Calculated properties

tetragonal LiSr₂AgO₄ [P4/mmm, #123] / MACE-MPA-0+D3(BJ) (machine-learned potential) / elastic modulus C44: 34.30 GPa / Poisson's ratio (Voigt–Reuss–Hill average): 0.258 / polycrystalline longitudinal sound velocity: 5.404 km s⁻¹ / vt (polycrystal): 3.085 km s⁻¹ / Debye temperature from elastic constants: 423.0 K
trigonal KCu₃S₂ [P-3m1, #164] / PET-OMAD-S (machine-learned potential) / elastic modulus C44: 13.04 GPa / Poisson's ratio (Voigt–Reuss–Hill average): 0.258 / polycrystalline longitudinal sound velocity: 3.041 km s⁻¹ / vt (polycrystal): 1.738 km s⁻¹ / Debye temperature from elastic constants: 203.1 K
Y3Tl3ZrTe8 [R-3m] / PBEsol / elastic modulus C44: 25.26 GPa / Poisson's ratio (Voigt–Reuss–Hill average): 0.230 / polycrystalline longitudinal sound velocity: 2.981 km s⁻¹ / vt (polycrystal): 1.766 km s⁻¹ / Debye temperature from elastic constants: 179.8 K
YRhAu2 [I4/mmm] / MACE-MPA-0 (machine-learned potential) / elastic modulus C44: 61.34 GPa / Poisson's ratio (Voigt–Reuss–Hill average): 0.333 / polycrystalline longitudinal sound velocity: 3.830 km s⁻¹ / vt (polycrystal): 1.917 km s⁻¹ / Debye temperature from elastic constants: 241.0 K
In3PAs2 [P63mc] / PBEsol / elastic modulus C44: 22.33 GPa / Poisson's ratio (Voigt–Reuss–Hill average): 0.299 / theoretical Vickers hardness (Hv, empirical model): 4.069 GPa / polycrystalline longitudinal sound velocity: 4.197 km s⁻¹ / vt (polycrystal): 2.248 km s⁻¹ / Debye temperature from elastic constants: 248.3 K
HfZr2Al [I4/mmm] / PET-MAD-S 1.6 (machine-learned potential) / elastic modulus C44: 45.54 GPa / Poisson's ratio (Voigt–Reuss–Hill average): 0.320 / polycrystalline longitudinal sound velocity: 4.347 km s⁻¹ / vt (polycrystal): 2.238 km s⁻¹ / Debye temperature from elastic constants: 270.4 K
VInPF6 [P3] / PBEsol / elastic modulus C44: 0.45 GPa / largest local magnetic moment (spin contribution): 2.213 Bohr magnetons / Poisson's ratio (Voigt–Reuss–Hill average): 0.253
CaInMnF6 [P312] / SevenNet-l3i5 (machine-learned potential) (remark: doubtful: it relaxed to a cell whose proportions differ from the given one's by over 8%) / elastic modulus C44: 25.76 GPa / Poisson's ratio (Voigt–Reuss–Hill average): 0.331 / polycrystalline longitudinal sound velocity: 4.548 km s⁻¹ / vt (polycrystal): 2.286 km s⁻¹ / Debye temperature from elastic constants: 303.6 K